amorphous Ta2O5 surface with a coverage of 4.7 OH/nm², etch step HBr(g) → Br (held as an anion, near the surface but with no covalent bond to it) + H (on 1 O) (HBr splitting its H-Br bond, starting over Ta and O), computational cell spanning 1.27 nm² in the surface plane; r2SCAN+rVV10 (remark: one patch of a glass that a learned potential made; the surface is metastable, as it has a lower form); position of the slab's highest filled level prior to reaction, with the vacuum level set to zero -6.64 eV; slab conduction band minimum (CBM) including surface states, relative to vacuum, before reaction -2.91 eV; change in outward dipole moment per cell from the initial surface to the adsorbed products -0.70 e Å
OH-terminated α-cristobalite SiO2(101) with 4.9 OH nm⁻² as single silanols, reaction Y-O-H* + LaCp3 → Y-O-La(C5H5)2* + CpH (next cycle's ligand exchange; following O-H* + YCp3 → O-Y(C5H5)2* + CpH and then O-Y(C5H5)2* + H2O → O-Y(C5H5)(OH)* + CpH and then O-Y(C5H5)(OH)* + H2O → O-Y(OH)2* + CpH; the grafted Y is bonded to three O and one OH of the surface), calculated in a cell of 1.63 square nanometers; r2SCAN+rVV10 (remark: a surface group had already gained or lost an atom, unlike in the equation; the starting fragment isn't quite the equation's); ε_HOMO of the starting slab relative to the vacuum level -6.86 eV; lowest unoccupied orbital energy of the unreacted slab on the vacuum scale -1.23 eV; μ_z(TS) − μ_z(initial surface) per cell with z pointing out of the surface -0.04 e Å
β-Si3N4(0001) with 6.0 NH2 and 6.0 NH per nm², reaction N-H* + SiH2Me2 → N-SiHMe2* + H2 (first ligand exchange), 1.50 nm² cell; r2SCAN+rVV10; slab HOMO energy vs. vacuum after reaction (any gas-phase product removed) -4.44 eV; position of the reacted slab's lowest empty electronic state relative to E_vac after release of any product gas -0.59 eV; difference in surface-normal dipole per cell, reacted surface without any gaseous product minus the step's starting surface (positive towards the vacuum) -0.16 e Å
H/Ge(111) at a coverage of one H on every top-layer Ge atom, etch step (*Ge)SiH2Cl + HF(g) + H2O(g) → *GeH + H2O(g) + SiH2ClF(g) (HF breaking the last Si-Ge back bond, with H2O as the proton's relay), computational cell spanning 1.25 nm² in the surface plane; r2SCAN+rVV10 (remark: its k-points omit Γ, so the gap may be too wide); position of the slab's highest filled level prior to reaction, with the vacuum level set to zero -4.82 eV; slab conduction band minimum (CBM) including surface states, relative to vacuum, before reaction -3.33 eV; slab HOMO energy vs. vacuum after reaction, with any gas-phase product removed -4.69 eV; bottom of the slab's unoccupied states relative to vacuum at the end of the step, with any evolved gas removed -3.20 eV
Si(100)(2×1) with two F atoms per dimer (one on each Si), etch step (*Si)2(*SiF)SiF → the surface without it + SiF2(g) (SiF2 leaving, with its neighbour's F; doped with P; P in place of a subsurface Si, two bonds from the site), computational cell spanning 1.18 nm² in the surface plane; r2SCAN+rVV10 (remark: for the first to leave a perfect terrace; for very heavy doping, and the dopant's effect is uncertain by about 0.1 eV; its k-points omit Γ, so the gap may be too wide); slab HOMO energy vs. vacuum after reaction, with any gas-phase product removed -5.81 eV; bottom of the slab's unoccupied states relative to vacuum at the end of the step, with any evolved gas removed -5.63 eV
hydroxylated (1-102) surface of α-Al2O3, with terminal and bridging OH at 4.1 and 4.1 nm⁻² respectively, etch step HBr(g) → Br (on 1 Al) + H (on 1 O) (HBr splitting its H-Br bond, starting over Al and O), computational cell spanning 1.22 nm² in the surface plane; r2SCAN+rVV10; position of the slab's highest filled level prior to reaction, with the vacuum level set to zero -6.53 eV; slab conduction band minimum (CBM) including surface states, relative to vacuum, before reaction -1.34 eV; change in outward dipole moment per cell from the initial surface to the adsorbed products -0.34 e Å
fluorinated anatase TiO2(101) surface with terminal and bridging F densities of 5.2 and 5.2 nm⁻², etch step *TiF + HF(g) → *TiF-F + H (on 1 O), where F is shared with Ti (HF splitting its H-F bond), at a site with one Ti that starts bonded to O at 1.86, O at 1.93, O at 1.93, O at 1.96, O at 2.00 and F at 1.98 Å, 1.16 nm² cell; r2SCAN+rVV10; position of the slab's highest filled level prior to reaction, with the vacuum level set to zero -9.69 eV; slab conduction band minimum (CBM) including surface states, relative to vacuum, before reaction -6.76 eV; change in the slab's outward dipole per simulation cell on going from the unreacted surface to the saddle point -0.02 e Å